Computed values

Crystal & Space group & System & Method & Remark & Result & measured \\
\hline
Sc3SiTe2 & No. 12 & (010) surface plane, 6.0 Å film & r2SCAN+SOC & - & calculated Eg 0.00 eV & - \\
Cu8BaP4 & No. 2 & (100) surface plane, 10.1 Å film & DFT-LDA & - & work function Φ 4.89 eV & - \\
RhKSe2 & No. 12 & - & GGA-PBEsol & - & GH 30.90 GPa; Hill Young's modulus EH 78.84 GPa; elastic constant C11 114.9 GPa; elastic constant C12 42.93 GPa; elastic constant C13 33.72 GPa; elastic constant C33 84.96 GPa & - \\
SnPd5 & - & (110)-oriented slab, about 9 Å thick ({111} on the underlying cubic axes) & GGA-PBEsol & - & mean density of states in a window of roughly ±0.2 eV centred on EF 0.828 states/eV per atom & - \\
Zr3GeSi & No. 65 & - & MACE-MPA-0 (machine-learned potential) & - & GH 91.11 GPa; Hill Young's modulus EH 219.6 GPa; Poisson's ratio νH in the Hill approximation 0.205; polycrystalline P-wave velocity 6.130 km s⁻¹; aggregate shear-wave velocity VS 3.734 km s⁻¹; θD from the mean sound velocity 459.9 K & - \\
Al3In2RhY3 & No. 189 & (10-10) surface plane, 18.5 Å film & DFT-LDA & - & work function Φ 3.71 eV & - \\
AgSc3Cd2 & No. 123 & - & GGA-PBEsol & - & mean density of states in a window of roughly ±0.4 eV centred on EF 1.019 states/eV per atom; GH 36.57 GPa; Hill Young's modulus EH 95.32 GPa; elastic constant C11 107.7 GPa; elastic constant C12 64.69 GPa; elastic constant C13 70.48 GPa & - \\
ordered ZnS0.375Se0.5Te0.125 & No. 156 & Ga-for-Zn substitution (site 2 of 8), 1 in 24 & r2SCAN+D3(BJ)-ATM & - & substitutional energy 1.77 eV & - \\
mercuric oxide & No. 154 & Sb-for-Hg substitution, 1 in 12 & HSE & - & calculated largest eigenvalue gap in the neighborhood of the Fermi level 0.850 eV; calculated HOMO-LUMO gap 0.000 eV & undoped HgO (montroydite, Pnma): band gap 1.9 eV \\
CaPtGa2 & Cmcm & (001) surface, 6.9 Å film & HSE & - & calculated Eg 0.00 eV & - \\
NiPdGe & No. 129 & Au-for-Pd substitution, 12.5% Au & GGA-PBEsol & - & mean density of states in a window of roughly ±0.4 eV centred on EF 0.310 states/eV per atom & - \\
AlFeLa2O6 & No. 87 & (100) surface plane, 10.8 Å film & MACE-MPA-0+D3(BJ) (machine-learned potential) & not the ground state & specific surface energy 1.30 J/m^2 & - \\
Mg4Sr & No. 87 & (110) surface plane, 15.2 Å film & r2SCAN+SOC & doubtful: it includes the strain energy of another functional's geometry & specific surface energy 0.68 J/m^2 & - \\
Al5CoTa & No. 123 & Pd-for-Co substitution, 1 in 4 & DFT-LDA & - & mean density of states in a window of roughly ±0.4 eV centred on EF 0.499 states/eV per atom & - \\
AlInNSb & No. 156 & (11-20) surface plane, 7.8 Å film & TM & - & E_vac − E_CBM 4.52 eV & - \\
ordered Ba4RhAs0.5P0.5 & No. 2 & - & DFT-LDA & doubtful: it includes the strain energy of another functional's geometry & mixing enthalpy with respect to C2/m Ba4RhP and C2/m Ba4RhAs -0.619 meV/atom & - \\
ZrTi2Pd4Sb4 & I-42m & - & M06-SX & - & calculated Eg 1.06 eV & - \\
Al3Ga4P3As4 & No. 44 & neutral Al vacancy defect (site 3 of 3), 28-atom cell & HSE & - & calculated largest eigenvalue gap in the neighborhood of the Fermi level 1.431 eV; calculated HOMO-LUMO gap 0.000 eV & - \\
ZnCu2Au & No. 22 & - & r²SCAN & - & mean density of states in a window of roughly ±0.4 eV centred on EF 0.281 states/eV per atom; GH 38.54 GPa; Hill Young's modulus EH 106.5 GPa; Poisson's ratio νH in the Hill approximation 0.381; polycrystalline P-wave velocity 4.096 km s⁻¹; aggregate shear-wave velocity VS 1.796 km s⁻¹ & - \\
GaCoTaLi & No. 216 & - & GGA-PBEsol & - & electron band mass 3.41 m_e & - \\
CuPt5Co4 & No. 123 & (110) surface plane, 7.6 Å film & r²SCAN & - & work function Φ 5.07 eV & - \\
AuZr4As & No. 124 & - & r2SCAN+SOC & - & mean density of states in a window of roughly ±0.4 eV centred on EF 0.736 states/eV per atom & - \\
PtPd2Cu & Cmcm & (001) surface, 7.6 Å film & HSE & doubtful & mean density of states in a window of roughly ±0.2 eV centred on EF 0.776 states/eV per atom & - \\
Ba2Cd & I4/mmm & (110) surface, 11.9 Å film & PBEsol+SOC & - & work function Φ 2.53 eV & - \\